DFT results

* Sr3CuAg [No. 12]: r2SCAN K_0 18 GPa
* YZrAl2 [No. 47]: r2SCAN K_0 80 GPa
* Ti6ZnAl5 [No. 65]: r2SCAN K_0 114 GPa
* Zr2Pd2In [No. 136]: r2SCAN K_0 139 GPa
* C7H8ClN3O4 [No. 9]: r²SCAN+rVV10 K_0 15 GPa
* Mg5AuZn2 [No. 140]: r2SCAN K_0 57 GPa
* Ca2Ir3PtGe4 [No. 115]: r2SCAN K_0 144 GPa
* Pd9Ga2Bi [No. 123]: r2SCAN K_0 164 GPa
* CaAl2S4 [No. 62]: r2SCAN K_0 62 GPa
* Y2FeC4 [No. 72]: r2SCAN K_0 150 GPa
* Ga2GeBi [No. 122]: r²SCAN+rVV10 K_0 53 GPa
* BaErAgS3 [No. 12]: r2SCAN K_0 62 GPa
* Mn3Fe3Ga2 [No. 47]: r2SCAN K_0 122 GPa
* Rb2Au3 [No. 71]: r2SCAN K_0 37 GPa
* Pd4ZnAl3 [No. 166]: r2SCAN K_0 167 GPa
* SrRu2Zn2C [No. 123]: r2SCAN K_0 128 GPa
* In4Sn5 [C2/m]: r2SCAN K_0 47 GPa
* Sr3Pd2Pt7 [R-3m]: r2SCAN K_0 143 GPa
* Sc2AlB2 [No. 65]: r2SCAN K_0 128 GPa
* weissbergite (TlSbS2) [P-1]: r²SCAN+rVV10 K_0 26 GPa
* 2H-WTe2: r²SCAN+rVV10 K_0 40 GPa
* TlTaS3 [No. 62]: r2SCAN K_0 34 GPa
* Hf2NiSb [P21/m]: r2SCAN K_0 135 GPa
* LaMgGa2Al [No. 119]: r2SCAN K_0 69 GPa